PET-MAD-S 1.6+D3(BJ) (machine-learned potential) predicts that GaAlPSb (P-4m2, No. 115) has a bulk modulus of 65 GPa.